Formula; Symmetry; Theory; Formation energy from the elements [eV atom⁻¹]
SrSbSeF; C2/m; r²SCAN+rVV10; -2.25